## orthorhombic Mo$_{3}$Cr$_{2}$MnB$_{4}$ (space group Amm2), (113) slab, terminated by half a layer of Cr over MoB
DFT-r2SCAN results
E$_{vac}$ − E$_{F}$: 4.26 eV

## rock-salt ScS (space group Fm-3m), (110) surface, ending in half a plane of ScS over ScS
DFT-r2SCAN results
E$_{vac}$ − E$_{F}$: 2.62 eV

## BiMnSnO6 (space group P42nm), (210) surface, ending in 4 O over O, BiMnSnO (out of BiMnSnO2) and 3 O
DFT-r2SCAN results
E$_{vac}$ − E$_{F}$: 6.31 eV

## tetragonal Sc$_{6}$MgIn (space group P4/mmm), (100) slab, terminated by Sc$_{2}$MgIn over 4 Sc
DFT-r2SCAN results
E$_{vac}$ − E$_{F}$: 3.24 eV

## orthorhombic Y$_{3}$HfAs$_{4}$ (space group Cmmm), (201) slab, terminated by Y$_{3}$HfAs$_{4}$ over Y$_{3}$HfAs$_{4}$
DFT-r2SCAN results
E$_{vac}$ − E$_{F}$: 3.51 eV

## orthorhombic LaSn (space group Cmcm), (001) slab, terminated by LaSn over LaSn
DFT-r2SCAN results
E$_{vac}$ − E$_{F}$: 3.09 eV

## La2Rh2Ga (space group Cmce), (001) surface, ending in half a plane of La over Ga
DFT-r2SCAN results
E$_{vac}$ − E$_{F}$: 3.12 eV

## (001)-oriented DyCu2Ge2 surface (space group No. 139), Dy termination above Ge
DFT-r2SCAN results
E$_{vac}$ − E$_{F}$: 2.43 eV

## orthorhombic Zr$_{2}$Se (space group Pnnm), (110) slab, terminated by Zr$_{2}$Se over Zr
DFT-r2SCAN results
E$_{vac}$ − E$_{F}$: 3.75 eV

## cubic Ba$_{3}$Bi$_{4}$O$_{12}$ (space group Im-3m), (110) slab, terminated by 4 O over O
DFT-r2SCAN results
E$_{vac}$ − E$_{F}$: 7.59 eV

## cubic Sr$_{3}$Ir$_{4}$In$_{4}$ (space group I-43m), (100) slab, terminated by 2 Ir over 2 In
DFT-r2SCAN results
E$_{vac}$ − E$_{F}$: 4.51 eV

## cubic CsNi$_{2}$F$_{6}$ (space group Fd-3m), (110) slab, terminated by 2 F over Ni
DFT-r2SCAN results
E$_{vac}$ − E$_{F}$: 8.03 eV

## L21 MgNi$_{2}$Sn, (111) slab, terminated by half a layer of Mg over Ni
DFT-r2SCAN results
E$_{vac}$ − E$_{F}$: 3.47 eV

## cubic ZrHg$_{3}$ (space group Pm-3m), (110) slab, terminated by ZrHg over 2 Hg
DFT-r2SCAN results
E$_{vac}$ − E$_{F}$: 3.74 eV

## Er2Fe2Si2C (space group C2/m), (001) surface, ending in Si over Fe
DFT-r2SCAN results
E$_{vac}$ − E$_{F}$: 4.92 eV

## tetragonal YPd$_{5}$Ga$_{2}$ (space group I4/mmm), (101) slab, terminated by Pd over Pd and Ga
DFT-r2SCAN results
E$_{vac}$ − E$_{F}$: 4.44 eV

## monoclinic Pt$_{6}$B (space group C2/c), (010) slab, terminated by 2 Pt over Pt$_{2}$B
DFT-r2SCAN results
E$_{vac}$ − E$_{F}$: 5.32 eV

## Heusler Ni$_{2}$NbSn, (100) slab, terminated by half a layer of NbSn over 2 Ni
DFT-r2SCAN results
E$_{vac}$ − E$_{F}$: 3.81 eV

## monoclinic Y$_{5}$Ge$_{2}$O$_{12}$ (space group C2/m), (001) slab, terminated by Y over 2 O
DFT-r2SCAN results
E$_{vac}$ − E$_{F}$: 3.34 eV

## Cr3Rh (space group Pm-3n), (110) surface, ending in Cr over Cr and Cr
DFT-r2SCAN results
E$_{vac}$ − E$_{F}$: 3.93 eV

## Ba3Ta4O12 (space group Im-3m), (310) surface, ending in 4 O over Ba2Ta2O2
DFT-r2SCAN results
E$_{vac}$ − E$_{F}$: 3.34 eV

## Ta$_{2}$AlC MAX phase, (10-10) slab, terminated by Ta$_{2}$Al over Ta$_{2}$Al
DFT-r2SCAN results
E$_{vac}$ − E$_{F}$: 4.22 eV

## hexagonal ScZrNi$_{4}$Al$_{2}$ (space group P-6m2), (10-11) slab, terminated by half a layer of Al over Sc
DFT-r2SCAN results
E$_{vac}$ − E$_{F}$: 3.49 eV

## (110)-oriented TbPt4In surface (space group No. 216), half a layer of Pt termination above TbPt2In
DFT-r2SCAN results
E$_{vac}$ − E$_{F}$: 4.33 eV

## NpGa2 (space group P6/mmm), (0001) surface, ending in 2 Ga over Np
DFT-r2SCAN results
E$_{vac}$ − E$_{F}$: 4.20 eV

## orthorhombic SrLaPt$_{2}$ (space group Amm2), (011) slab, terminated by half a layer of La over Pt
DFT-r2SCAN results
E$_{vac}$ − E$_{F}$: 2.74 eV

## Cu2O (space group P21/m), (120) surface, ending in O over 2 Cu
DFT-r2SCAN results
E$_{vac}$ − E$_{F}$: 5.73 eV
measured: Cu2O (Pn-3m): work function 5.15 eV (photoemission)

## B2 YZn, (110) slab, terminated by YZn over YZn
DFT-r2SCAN results
E$_{vac}$ − E$_{F}$: 3.61 eV

## tetragonal HoTi$_{2}$Ga$_{4}$ (space group I4/mmm), (110) slab, terminated by Ga over 2 Ti
DFT-r2SCAN results
E$_{vac}$ − E$_{F}$: 4.51 eV

## CrB-type scandium monosilicide (space group Cmcm), (110) slab, terminated by Sc over Si
DFT-r2SCAN results
E$_{vac}$ − E$_{F}$: 2.31 eV

## antiperovskite Mn$_{3}$SnN (space group Pm-3m), (100) slab, terminated by MnSn over Mn$_{2}$N
DFT-r2SCAN results
E$_{vac}$ − E$_{F}$: 4.31 eV

## Cu3Sn(PO4)4 (space group Pm), (100) surface, ending in 3 O over Cu
DFT-r2SCAN results
E$_{vac}$ − E$_{F}$: 7.85 eV